Calculated properties

rhombohedral La2NiCoO6 in R-3 was studied in HSE06 hybrid DFT, where its calculated minimum vertical gap between the valence and conduction bands equals 2.40 eV and its volumetric mass density equals 7.20 g cm⁻³. monoclinic RbNaSi2H6 in Cm was studied in r2SCAN meta-GGA, where its calculated minimum vertical gap between the valence and conduction bands equals 3.14 eV. Within HSEsol, tetragonal BaBi2O2F4 in I4/mmm is found to have a calculated minimum vertical gap between the valence and conduction bands of 4.39 eV, a calculated band gap with SOC of 3.40 eV, a volumetric mass density of 7.66 g cm⁻³ and an energy relative to competing phases of 44 meV atom⁻¹. Within r2SCAN+D4, Cu2Sb2Si2O11 in C2/m is found to have a calculated minimum vertical gap between the valence and conduction bands of 1.91 eV. orthorhombic ZnGeF6 (zinc fluorogermanate) in Pnn2 was studied in HSE06 hybrid DFT, where its calculated minimum vertical gap between the valence and conduction bands equals 7.50 eV, its volumetric mass density equals 3.88 g cm⁻³ and its energy relative to competing phases equals 37 meV atom⁻¹. β-zinc pyrovanadate was studied in GGA-PBE, where its calculated minimum vertical gap between the valence and conduction bands equals 2.53 eV. Within HSE06 hybrid DFT, cubic SrCaSn in F-43m is found to have a calculated minimum vertical gap between the valence and conduction bands of 1.04 eV. Sc2Sb3Te3I9 in P31m was studied in HSE06 hybrid DFT, where its calculated minimum vertical gap between the valence and conduction bands equals 1.97 eV. AuAc3O6 in P2/m was studied in r2SCAN meta-GGA, where its calculated minimum vertical gap between the valence and conduction bands equals 2.18 eV. Within HSE06 hybrid DFT, NaLiS in P213 is found to have a calculated minimum vertical gap between the valence and conduction bands of 3.92 eV. orthorhombic LiCoN in Pnma was studied in HSE06 hybrid DFT, where its calculated minimum vertical gap between the valence and conduction bands equals 1.25 eV. Within HSE06 hybrid DFT, rhombohedral K4NaAs2 in R-3m is found to have a calculated minimum vertical gap between the valence and conduction bands of 0.35 eV.